DFT results

When Ga incorporated on the Si sublattice (GaSi) in Co3Al3Si (R-3m) (1/4 substitution) is calculated with v2-sregTM, the density of states within about 0.4 eV of the Fermi level is 0.434 states/eV per atom, the spin polarisation near the Fermi level is 16.33 % and the largest spin moment on one atom is 0.441 μB.
When a neutral Ni-on-Ge antisite in Mn2Ni5Ge (Pbam) (32-atom cell, from the pure elements) is calculated with PBEsol, the formation energy is 0.53 eV.
When the (10-10) face of ScNb2B6 (P6/mmm) (slab thickness = 9.3 Å) is calculated with HSE06, the calculated band gap is 0.00 eV.
When KFeAgF6 (C2) is calculated with r2SCAN (remark: doubtful: two programs disagree under PBEsol), the calculated widest gap near the Fermi level is 1.393 eV.